Calculated properties

Q: What does WC give for InGa<sub>3</sub>Al<sub>2</sub>N<sub>6</sub> (space group Cm, #8) ((001) plane strained biaxially by +2%)?
A: The calculated minimum vertical band gap is 1.577 eV.

Q: What does MS2 give for HfPtS4 (space group P2/m) (+0.75% biaxial strain in the (100) plane)?
A: The calculated minimum vertical band gap is 1.307 eV.

Task: estimate the B3LYP+D3(BJ)-ATM result for ScBa<sub>2</sub>NbO<sub>6</sub> (space group P4/mmm, #123) ((001) plane strained biaxially by +3%).
Answer: calculated minimum vertical band gap 2.272 eV

Task: estimate the rSCAN result for HfSnO<sub>4</sub> (space group P4/mmm, #123).
Answer: calculated minimum vertical band gap 1.549 eV

When GaP (zincblende, F-43m) is measured, the smallest direct gap is 2.78 eV (300 K).
Q: What does rVV10 give for GaP (space group P6<sub>3</sub>/mmc, #194)?
A: The calculated minimum vertical band gap is 0.909 eV.

Q: What does r²SCAN+rVV10 give for HfPtSe<sub>4</sub> (space group P2/m, #10)?
A: The calculated minimum vertical band gap is 0.767 eV.

As measured, BaZrO3 (Pm-3m) has a smallest direct gap of 5.3 eV (cubic perovskite, Γ-Γ).
Q: What does PBE0@PBE give for cubic BaZrO<sub>3</sub> (space group Pm-3m, #221)?
A: The calculated minimum vertical band gap is 6.017 eV.

Task: estimate the HSE06@PBE result for a sheet of Sn2SSe3.
Answer: calculated minimum vertical band gap 1.562 eV

Task: estimate the PBE0@PBE result for ordered Sn<sub>0.25</sub>Ge<sub>0.75</sub>S<sub>0.25</sub>Se<sub>0.75</sub> (space group Pm, #6).
Answer: calculated minimum vertical band gap 1.734 eV

Task: estimate the WC result for ordered Mg<sub>0.625</sub>Cd<sub>0.375</sub>Te (space group P222, #16).
Answer: calculated minimum vertical band gap 1.767 eV

Q: What does HSE06@PBE give for Mg<sub>2</sub>Sb<sub>2</sub>O<sub>7</sub> (space group C2/m, #12)?
A: The calculated minimum vertical band gap is 4.246 eV.

Q: What does PBE0@PBE give for Rb<sub>2</sub>LuAgI<sub>6</sub> (space group Fm-3m, #225)?
A: The calculated minimum vertical band gap is 4.023 eV.